First-principles data

tetragonal ordered Hg<sub>0.5</sub>Zn<sub>0.5</sub>Se (space group I-42d, no. 122) by HLE16 -> directionally averaged hole effective mass (harmonic mean) 0.336 m_e
orthorhombic HgAgSBr (space group Pmma, no. 51), arsenic-for-sulfur substitution, substitution level 1/8 by PBEsol -> computed largest energy gap near the Fermi level 0.799 eV, computed energy of the lowest unoccupied state relative to the highest occupied state 0.000 eV
trigonal Zn<sub>2</sub>Au<sub>2</sub>YMg (space group P-3m1, no. 164), gallium-for-zinc substitution, substitution level 1/12 by PET-OMAD-S (machine-learned potential) -> energy of substitution -0.29 eV
orthorhombic AlGa<sub>4</sub>PSb<sub>4</sub> (space group Imm2, no. 44) by PET-OMAD-S (machine-learned potential) -> E<sub>f</sub> -0.16 eV per atom
SnPtSe, film, in (100) orientation,, thickness ≈ 9 Å, Si substituted for the outermost Sn by HISS -> VBM depth below vacuum 5.31 eV
orthorhombic SnSbO<sub>2</sub>Cl (space group Cmcm, no. 63) by PBEsol -> directionally averaged hole effective mass (harmonic mean) 0.826 m_e, Hill-averaged shear modulus G<sub>H</sub> 28.88 GPa, aggregate Young's modulus Y (VRH) 74.83 GPa, highest Γ-point phonon frequency of the simulation cell 539.4 cm-1, Poisson's ratio (Voigt–Reuss–Hill average) 0.295, polycrystalline P-wave velocity 4.128 km s⁻¹
orthorhombic AlCoLa(100) surface (space group Pbcm, no. 57), 5.6 Å thick film by r2SCAN+rVV10 -> electron work function 2.22 eV
trigonal Zr<sub>3</sub>TiC<sub>2</sub>Sn<sub>2</sub> (space group P3m1, no. 156), neutral missing zirconium atom (site 2 of 3), pure-element reservoirs, 32-atom supercell by r²SCAN -> energy of formation 4.08 eV
orthorhombic AlBiO<sub>3</sub>(100) surface (space group Pnma, no. 62), 5.4 Å thick film by HSE06 -> VBM depth below vacuum 6.05 eV
rhombohedral Cu<sub>8</sub>AgSe<sub>6</sub> (space group R-3, no. 148), tellurium-for-selenium substitution, substitution level 1/12 by LDA (remark: doubtful: it includes the strain energy of another functional's geometry) -> energy of substitution 0.12 eV
trigonal In<sub>7</sub>HfPt<sub>12</sub> (space group P3m1, no. 156), pair in the middle configuration by r²SCAN -> density of states within about 0.4 eV of the Fermi energy 0.231 states/eV per atom
AlSi2O6 (space group C222), neutral Al vacancy, 36-atom cell by PBEsol -> density of states within about 0.4 eV of the Fermi energy 0.735 states/eV per atom
tetragonal NiFeMn<sub>2</sub>(100) surface (space group I-4m2, no. 119), 7.0 Å thick film by PBEsol (remark: doubtful) -> electron work function 4.53 eV
monoclinic Sn<sub>6</sub>AuNi(100) surface (space group C2/m, no. 12), 9.4 Å thick film by r²SCAN -> electron work function 4.27 eV
ZrAgIn2 (space group P4/mmm), Hf substituting for Zr, 1 in 8 by SOGGA (remark: doubtful: it includes the strain energy of another functional's geometry) -> energy of substitution 0.50 eV
orthorhombic BaSe<sub>3</sub> (space group Cmcm, no. 63), sulfur-for-selenium substitution (4-fold site), 16.7% S substitution by rev-vdW-DF2 -> computed energy of the lowest unoccupied state relative to the highest occupied state 0.054 eV